[DD-r2SCANH with spin-orbit coupling] RbAg3Te2 in C2/m: DD-r²SCANH direct–fundamental gap difference Eg,dir − Eg = 0.02 eV
[DD-r2SCANH with spin-orbit coupling] Ba2BiNbO6 in R-3: DD-r²SCANH direct–fundamental gap difference Eg,dir − Eg = 0.03 eV
[DD-r2SCANH with spin-orbit coupling] ordered In0.75Al0.25As in P-43m: DD-r²SCANH direct–fundamental gap difference Eg,dir − Eg = 0.00 eV
[DD-r2SCANH with spin-orbit coupling] YMoB4 in Pbam: DD-r²SCANH direct–fundamental gap difference Eg,dir − Eg = 0.13 eV
[DD-r2SCANH with spin-orbit coupling] SrCd2O3 in Cmcm: DD-r²SCANH direct–fundamental gap difference Eg,dir − Eg = 0.62 eV
[DD-r2SCANH with spin-orbit coupling] Cu2ZnSiSeS3 in P1: DD-r²SCANH direct–fundamental gap difference Eg,dir − Eg = 0.00 eV
[DD-r2SCANH with spin-orbit coupling] SrCaLaBiO6 in Pc: DD-r²SCANH direct–fundamental gap difference Eg,dir − Eg = 0.23 eV
[DD-r2SCANH with spin-orbit coupling] Ca2BiScO6 in P21/c: DD-r²SCANH direct–fundamental gap difference Eg,dir − Eg = 0.16 eV
[DD-r2SCANH with spin-orbit coupling] Ga4SnO7 in Pmn21: DD-r²SCANH direct–fundamental gap difference Eg,dir − Eg = 0.35 eV
[DD-r2SCANH with spin-orbit coupling] Ba2AgScO4 in P4/mmm: DD-r²SCANH direct–fundamental gap difference Eg,dir − Eg = 0.19 eV
[DD-r2SCANH with spin-orbit coupling] chalcopyrite silver selenogallate in I-42d: DD-r²SCANH direct–fundamental gap difference Eg,dir − Eg = 0.00 eV
[DD-r2SCANH with spin-orbit coupling] ordered Mg0.5Hg0.5Te in P-4m2: DD-r²SCANH direct–fundamental gap difference Eg,dir − Eg = 0.00 eV
[DD-r2SCANH with spin-orbit coupling] corundum-type Mg4Ta2O9: DD-r²SCANH direct–fundamental gap difference Eg,dir − Eg = 0.00 eV
[DD-r2SCANH with spin-orbit coupling] KTlO2 in R-3m: DD-r²SCANH direct–fundamental gap difference Eg,dir − Eg = 0.13 eV
[DD-r2SCANH with spin-orbit coupling] Tl2BaO2 in R-3m: DD-r²SCANH direct–fundamental gap difference Eg,dir − Eg = 0.18 eV
[DD-r2SCANH with spin-orbit coupling] CuIn2PS2 in I-4m2: DD-r²SCANH direct–fundamental gap difference Eg,dir − Eg = 0.00 eV
[DD-r2SCANH with spin-orbit coupling] BaIn2F8 in C2/m: DD-r²SCANH direct–fundamental gap difference Eg,dir − Eg = 0.00 eV
[DD-r2SCANH with spin-orbit coupling] chalcopyrite silver thioaluminate: DD-r²SCANH direct–fundamental gap difference Eg,dir − Eg = 0.00 eV
[DD-r2SCANH with spin-orbit coupling] PtSnS in P213: DD-r²SCANH direct–fundamental gap difference Eg,dir − Eg = 0.30 eV
[DD-r2SCANH with spin-orbit coupling] bixbyite-type Zr2ON2 in Ibca: DD-r²SCANH direct–fundamental gap difference Eg,dir − Eg = 0.17 eV
[DD-r2SCANH with spin-orbit coupling] CaGe3Se4 in Pm: DD-r²SCANH direct–fundamental gap difference Eg,dir − Eg = 0.01 eV
[DD-r2SCANH with spin-orbit coupling] Mg2CdZn2S5 in Cmc21: DD-r²SCANH direct–fundamental gap difference Eg,dir − Eg = 0.00 eV
[DD-r2SCANH with spin-orbit coupling] Mg2CdZnS4 in Pmn21: DD-r²SCANH direct–fundamental gap difference Eg,dir − Eg = 0.00 eV
[DD-r2SCANH with spin-orbit coupling] TeS2 in R-3m: DD-r²SCANH direct–fundamental gap difference Eg,dir − Eg = 0.10 eV